Simulation summary

Task: estimate the PBE0-D3(BJ)//ωB97X-D3(BJ) result for gas-phase negative ion formation via e⁻ + Hf(SiCl₃)Cl₃ → Hf(SiCl₃)Cl₂ + Cl⁻ (remark: not checked against measurements).
Answer: E_th (thermochemical, 0 K) 1.88 eV

Task: estimate the r²SCAN-D4//ωB97X-D3(BJ) result for the gas-phase dissociative electron attachment e⁻ + 1-C6H12 → CH3CH2CHCH2CHCH2 + H⁻ (parent molecule: 1-hexene) (remark: not checked against measurements).
Answer: E_th (thermochemical, 0 K) 3.29 eV

Q: What does r²SCAN-D4//ωB97X-D3(BJ) give for the gas-phase dissociative electron attachment e⁻ + FeCp(SiH3)(CO)2 → FeCp(CO)2⁻ + SiH3 (remark: not checked against measurements)?
A: The E_th (thermochemical, 0 K) is 1.11 eV.

Task: estimate the ωB97M-V//ωB97X-D3(BJ) result for the gas-phase dissociative ionization e⁻ + CF2=CH → CF2⁺ + CH + 2 e⁻ (parent molecule: 2,2-difluorovinyl radical) (remark: not checked against measurements).
Answer: E_th (thermochemical, 0 K) 16.21 eV

Q: What does CCSD(T)//ωB97X-D3(BJ) give for the gas-phase ion-pair dissociation e⁻ + CCl₂ → CCl⁺ + Cl⁻ + e⁻ (remark: not checked against measurements)?
A: The E_th (thermochemical, 0 K) is 8.53 eV.

Task: estimate the ωB97M-V//ωB97X-D3(BJ) result for the gas-phase electron-impact dissociative ionization e + HfHF → HfF⁺ + H + 2e (remark: not checked against measurements; spin-contaminated).
Answer: E_th (thermochemical, 0 K) 9.79 eV

Q: What does ωB97M-V//ωB97X-D3(BJ) give for the gas-phase dissociative electron attachment e⁻ + Ta(NEt)I3 → TaI3⁻ + NEt (remark: not checked against measurements; the double hybrid and the other functionals disagree)?
A: The E_th (thermochemical, 0 K) is 4.12 eV.

Q: What does r²SCAN-D4//ωB97X-D3(BJ) give for the gas-phase dissociative electron attachment e⁻ + Mo(NCMe)2 → Mo(NCMe)⁻ + MeCN (NCMe: acetonitrile) (remark: not checked against measurements; an electronic state is unsure; a ground state's spin is unsure)?
A: The E_th (thermochemical, 0 K) is -0.28 eV.

Task: estimate the r²SCAN-D4//ωB97X-D3(BJ) result for the gas-phase dissociative ionization e⁻ + SiMe2(OEt) → SiMe2 + OEt⁺ (rearranged) + 2 e⁻ (remark: not checked against measurements).
Answer: E_th (thermochemical, 0 K) 10.27 eV

Task: estimate the ωB97M-V//ωB97X-D3(BJ) result for the gas-phase dissociative ionization e⁻ + Te(NMe2)(OH) → Te(OH)⁺ + NMe2 + 2 e⁻ (remark: not checked against measurements).
Answer: E_th (thermochemical, 0 K) 10.55 eV

Task: estimate the r²SCAN-D4//ωB97X-D3(BJ) result for the gas-phase dissociative ionization e⁻ + Al(vinyl) → Al + C2H3⁺ + 2 e⁻ (remark: not checked against measurements).
Answer: E_th (thermochemical, 0 K) 11.91 eV

Q: What does PBE0-D3(BJ)//ωB97X-D3(BJ) give for the gas-phase dissociative ionization e⁻ + Hhfac → CF3C(O)CHC(CF2)OH⁺ + F + 2 e⁻ (parent molecule: hexafluoroacetylacetone (enol))?
A: The E_th (thermochemical, 0 K) is 13.23 eV.